r²SCAN+rVV10 predicts that a neutral Sb-on-S antisite (site 1 of 4) in KSbP2S7 in C2 (33-atom cell, from the pure elements) (remark: doubtful: it includes the strain energy of another functional's geometry) has a formation energy of 1.84 eV.
PBE+D3(BJ) predicts that an isolated sheet of TiSn₂Se₆ in #148 (2 layers) has a work function of 5.90 eV.
SevenNet-l3i5 (machine-learned potential) predicts that Hf₂PbSi₃N₈ in #6 has a formation energy of -0.75 eV/atom.
rev-vdW-DF2 predicts that a sheet of InGaSSe in Cm (2 layers) (remark: doubtful) has an electron affinity of 4.76 eV.
PET-OMat-S (machine-learned potential) predicts that a (100)-oriented surface of D023 TiAl₃ (5.8 Å film) has a surface energy of 1.62 J/m2.
MACE-MPA-0 (machine-learned potential) predicts that Ru₂Ni in #164 (remark: without LO-TO splitting) has a highest zone-center phonon frequency of 207 cm-1.
PBE predicts that a (100)-oriented surface of Hf₄PtCd in #12 (11.5 Å film) has a density of states within about 0.2 eV of the Fermi level of 1.239 states/eV per atom.
LDA gives the (010) surface of TiVS2 in Pmc21 (11.6 Å film) a density of states within about 0.2 eV of the Fermi level of 0.649 states/eV per atom.